Calculations on In2 Pd3 Sc2 (R-3m) with PBEsol yield a C33 of 203.9 GPa, a C44 of 26.77 GPa, a Hill-averaged Poisson ratio of 0.337, a longitudinal wave velocity of the polycrystalline aggregate of 4.471 km s⁻¹, a vt (polycrystal) of 2.215 km s⁻¹ and a Debye temperature (elastic) of 278.7 K. Calculations on Cd2HgZnTe4 (R3m) with PBEsol yield a C33 of 75.15 GPa, a C44 of 13.73 GPa, a Hill-averaged Poisson ratio of 0.338, a longitudinal wave velocity of the polycrystalline aggregate of 3.167 km s⁻¹, a vt (polycrystal) of 1.568 km s⁻¹ and a Debye temperature (elastic) of 164.0 K. With HSE06, we obtain for BaScPd2Ga2 (P-3m1) a C33 of 80.20 GPa, a C44 of 2.51 GPa, a Hill-averaged Poisson ratio of 0.421, a longitudinal wave velocity of the polycrystalline aggregate of 3.418 km s⁻¹, a vt (polycrystal) of 1.260 km s⁻¹ and a Debye temperature (elastic) of 151.3 K. With PBEsol, we obtain for Ta2NbIr (P42/mmc) a C33 of 495.3 GPa, a C44 of 96.43 GPa, a Hill-averaged Poisson ratio of 0.290, a longitudinal wave velocity of the polycrystalline aggregate of 5.114 km s⁻¹, a vt (polycrystal) of 2.780 km s⁻¹ and a Debye temperature (elastic) of 361.1 K. With PBEsol, we obtain for B1 Ga2 In1 Sb4 (R3m) a C33 of 120.1 GPa, a C44 of 27.27 GPa, a Hill-averaged Poisson ratio of 0.275, a Vickers hardness predicted by an empirical model of 4.393 GPa, a longitudinal wave velocity of the polycrystalline aggregate of 4.042 km s⁻¹ and a vt (polycrystal) of 2.252 km s⁻¹. With PBEsol, we obtain for Ge1 O6 Se1 Sr1 (P312) a C33 of 143.6 GPa, a C44 of 46.23 GPa, a Hill-averaged Poisson ratio of 0.283, a longitudinal wave velocity of the polycrystalline aggregate of 6.262 km s⁻¹, a vt (polycrystal) of 3.444 km s⁻¹ and a Debye temperature (elastic) of 491.4 K. Calculations on Br1 Ca2 P1 (R-3m) (same cell size and shape as Ca2PI) with LDA yield a C33 of 48.56 GPa, a C44 of 11.60 GPa, a Hill-averaged Poisson ratio of 0.240, a longitudinal wave velocity of the polycrystalline aggregate of 4.232 km s⁻¹, a vt (polycrystal) of 2.475 km s⁻¹ and a Debye temperature (elastic) of 271.4 K. With PBEsol, we obtain for Al2 Cu1 Mo1 (P4/mmm) a C33 of 189.3 GPa, a C44 of 78.46 GPa, an intraband plasma frequency ωp (isotropic average) of 6.295 eV, a Drude ħω_p (ab-plane component) of 6.206 eV, an ωp ∥ c of 6.469 eV and a direction-averaged ρλ of 8.239 10⁻¹⁶ Ω m². With PBEsol, we obtain for In1 Ni1 Sn1 (P42/mmc) a C33 of 147.0 GPa, a C44 of 29.68 GPa, a Hill-averaged Poisson ratio of 0.311, a longitudinal wave velocity of the polycrystalline aggregate of 4.038 km s⁻¹, a vt (polycrystal) of 2.116 km s⁻¹ and a Debye temperature (elastic) of 261.7 K. Calculations on Be1 Ge1 Hg1 S4 (I-4) with HISS yield a C33 of 77.19 GPa, a C44 of 40.48 GPa, a Hill-averaged Poisson ratio of 0.265, a longitudinal wave velocity of the polycrystalline aggregate of 4.502 km s⁻¹, a vt (polycrystal) of 2.546 km s⁻¹ and a Debye temperature (elastic) of 307.0 K. With PBEsol, we obtain for Ba1 Ca3 Sr2 (P4/mmm) a C33 of 17.38 GPa, a C44 of 13.52 GPa, an ωp ∥ c of 1.660 eV, a direction-averaged ρλ of 33.28 10⁻¹⁶ Ω m², a ρ0 × λ (∥ c) of 35.06 10⁻¹⁶ Ω m² and a Hill-averaged Poisson ratio of 0.323. With PBEsol, we obtain for ordered Hf0.8Zr0.2 (I4/m) a C33 of 138.4 GPa, a C44 of 63.27 GPa, an intraband plasma frequency ωp (isotropic average) of 5.539 eV, a Drude ħω_p (ab-plane component) of 5.569 eV, an ωp ∥ c of 5.480 eV and a direction-averaged ρλ of 7.258 10⁻¹⁶ Ω m².